formula & system & method & lowest Wiberg bond order from Ru to the ligand's phenolic O & highest Wiberg bond order from Ru to the ligand's phenolic O & Wiberg bond index (WBI) between Ru and the hydroxo ligand & Ru–O(water) Wiberg bond order \\
\hline
[Ru(C6H4O2)2(OH)(H2O)]²⁻ in aqueous solution & octahedral, doublet, ligand bound by 4 phenolic O; ligand, in any protonation state: catecholate & ωB97M-V/SMD//B3LYP-D4 with no outer waters & 0.41 & 0.44 & 0.59 & 0.23 \\